Calculated properties

Compound; Space group; System; Functional; Formation energy [eV]
Sc2GaAlO6; R3; neutral O vacancy (site 2 of 2), 40-atom cell, from the pure elements; r2SCAN; 6.56
Ti4Co7Ge6; Im-3m; neutral Ti-on-Co antisite (6-fold site), 34-atom cell, from the pure elements; LDA; 1.35
AuCuSn2; P3m1, No. 156; neutral tin vacancy (site 2 of 6), 36-atom host supercell, chemical potentials taken from the elemental phases; PET-MAD-S 1.6 (machine-learned potential); 0.97
HfZr3CN3; Pmmm, No. 47; neutral nitrogen-on-carbon antisite, 32-atom host supercell, chemical potentials taken from the elemental phases; r2SCAN; -1.46